Computed values

compound	case	method	remark	result
amorphous Ta2O5 with 4.7 OH per nm²	reaction O-H* + O-Ti(OiPr)3* → (O)2Ti(OiPr)2* + iPrOH (later ligand exchange; following O-H* + Ti(OiPr)4 → O-Ti(OiPr)3* + iPrOH; the grafted Ti is bonded to two O and one OH of the surface), 1.27 nm² cell	r²SCAN+rVV10	one patch of a glass that a learned potential made	QTAIM (Bader) charge of the reacting H atom at the transition state 0.64 e; QTAIM (Bader) charge of the reacting Ti atom at the transition state 2.34 e
hydroxylated monoclinic HfO2(-111), with 2.3 terminal OH and 2.3 bridging OH per nm²	reaction O-H* + ZrBr4 → O-ZrBr3* + HBr (first ligand exchange), 1.31 nm² cell	r²SCAN+rVV10	other bonds change too; charges from the smooth valence density	Bader charge Q_B (reacting H, TS) 0.32 e; Bader charge Q_B (reacting Zr, TS) 2.39 e; Bader charge Q_B (reacting Br, TS) -0.35 e
wurtzite ZnO(10-10) surface, hydroxylated to 3.0 terminal OH nm⁻² and 3.0 bridging OH nm⁻², with 3.0 H2O nm⁻²	reaction O-H* + Sn(NMe2)4 → O-Sn(NMe2)3* + HNMe2 (first ligand exchange), 1.34 nm² cell	r²SCAN+rVV10	-	QTAIM (Bader) charge of the reacting H atom at the transition state 0.59 e; QTAIM (Bader) charge of the reacting Sn atom at the transition state 2.25 e; QTAIM (Bader) charge of the reacting N atom at the transition state -1.20 e